Computed values

An O atom (bonded to 3 In and 1 Zn; 3.74 Å from the defect) at interstitial H (charge -1; as a hydroxyl; nearest metals In at 2.7 Å, In at 2.8 Å, Ga at 3.2 Å, In at 3.5 Å and Zn at 3.5 Å) in a-InGaZnO<sub>4</sub> model prepared by cooling at 270 K/ps was studied in r2SCAN meta-GGA (remark: not checked against measurements; a learned potential made the glass; it may ionize in a larger cell; metals trap two of the electrons, and in HSE06 such forms are almost never as stable as charge +1; without the cell's charged background, about 0.2 eV higher per unit of positive charge; with the core hole its sign may differ), where its O 1s binding energy shift without final-state effects, relative to the O average in the defect-free film equals 0.43 eV and its defect-induced initial-state shift in the O 1s binding energy of the same atom equals -0.22 eV.